Calculated properties

RbB6 (Pm-3m) / DFT (r2SCAN) / ΔH$_f$: 0.0 eV atom⁻¹
K$_2$SiTe$_3$ (C2/m) / DFT (r2SCAN) / ΔH$_f$: -0.8 eV atom⁻¹
In$_3$Ni (P4$_2$/mnm) / DFT (r2SCAN) / ΔH$_f$: -0.1 eV atom⁻¹
IrThK$_2$O$_6$ (Fm$\bar{3}$m) / DFT (r2SCAN) / ΔH$_f$: -2.1 eV atom⁻¹